Q: What does rVV10 give for C5H8Te3 [C2/c] (at 2 GPa)?
A: The m$_{h}$* (harmonic average over directions) is 0.647 m_e.

Q: What does r²SCAN give for Ca$_{2}$CuFeO$_{3}$Se [P4/nmm, tetragonal] (remark: doubtful: it includes the strain energy of another functional's geometry)?
A: The E$_{form}$ is -2.05 eV/atom.